DFT results

r2SCAN predicts that Nb6Cr (C2/m) (+1% uniaxial strain along [100], other dimensions held) has a lowest ω_opt(Γ) (< 0 if imaginary) of 88.90 cm-1.
r2SCAN predicts that LaLuS2 (P4/mmm) has a mean atomic volume of 23 Å³ per atom.
r2SCAN predicts that ordered W0.5Mo0.5Si1.75Ge0.25 (I4mm) (at 3 GPa) (remark: without LO-TO splitting) has an ω_max(Γ) of 445 cm-1.
HSEsol predicts that HgZn3S2Te2 (P3m1) has a computed bandgap of 0.2 eV.
r2SCAN gives GaB2AlN3As (Pm) a mean atomic volume of 10 Å³ per atom.
TM gives ScYAl2N4 (P2/m) a ΔE_f of -1.4 eV atom⁻¹.
PET-OMAD-S (machine-learned potential) gives KNaCdSnS4 (I-4) a B_0 of 27 GPa.
PBEsol gives RbLiZrF6 (P312) a computed bandgap of 7.2 eV.